According to DFT-r2SCAN, Be2SnSiAs4 in I-4 has a largest linear electro-optic coefficient of 1.25 pm/V, a max. electro-optic FOM (n³r) of 43.8 pm/V and a maximum electro-optic figure of merit n³r/ε (ε along the field) of 3.65 pm/V.
At the r2SCAN and r2SCAN+rVV10 level, ordered Cd0.75Zn0.25Te in I-42m shows a largest linear electro-optic coefficient of 5.87 pm/V, a max. electro-optic FOM (n³r) of 123 pm/V and a maximum electro-optic figure of merit n³r/ε (ε along the field) of 11.7 pm/V.
At the r2SCAN and r2SCAN+rVV10 level, In1 Te1 in R3m shows a largest linear electro-optic coefficient of 3.62 pm/V, a max. electro-optic FOM (n³r) of 93.9 pm/V and a maximum electro-optic figure of merit n³r/ε (ε along the field) of 8.06 pm/V.
At the DFT-r2SCAN level, InAl7N8 in Cm shows a largest linear electro-optic coefficient of 2.01 pm/V, a max. electro-optic FOM (n³r) of 19.9 pm/V and a maximum electro-optic figure of merit n³r/ε (ε along the field) of 2.10 pm/V.
At the r2SCAN and r2SCAN+rVV10 level, Ag1 In5 Se8 in P-42m shows a largest linear electro-optic coefficient of 5.69 pm/V, a max. electro-optic FOM (n³r) of 113 pm/V and a maximum electro-optic figure of merit n³r/ε (ε along the field) of 10.2 pm/V.
At the DFT-r2SCAN level, Ag1 Ga1 S5 Zn3 in P1 shows a largest linear electro-optic coefficient of 2.52 pm/V, a max. electro-optic FOM (n³r) of 35.0 pm/V and a maximum electro-optic figure of merit n³r/ε (ε along the field) of 3.95 pm/V.
According to r2SCAN and r2SCAN+rVV10, Al1 Ga1 Se2 Te2 Zn1 in P1 has a largest linear electro-optic coefficient of 4.93 pm/V, a max. electro-optic FOM (n³r) of 94.6 pm/V and a maximum electro-optic figure of merit n³r/ε (ε along the field) of 9.46 pm/V.
According to DFT-r2SCAN, SrCaCr2O8 in I-4m2 has a largest linear electro-optic coefficient of 1.03 pm/V, a max. electro-optic FOM (n³r) of 5.98 pm/V and a maximum electro-optic figure of merit n³r/ε (ε along the field) of 0.75 pm/V.